We ran PBEsol ΔSCF on r²SCAN+rVV10 geometries on a Cl atom (bonded to B) of intact adsorbed BCl3 on bare m-HfO2(001) surface (coverage 0.95 × 10¹⁴ cm⁻²) (remark: not checked against measurements; the surface is metastable, as it has a lower form; at best metastable, as a reacted form is lower; a bond of the surface opens) and found that its core-level Cl 2p3/2 binding-energy shift (relative to Cl bonded to B in gaseous BCl3) is -1.92 eV.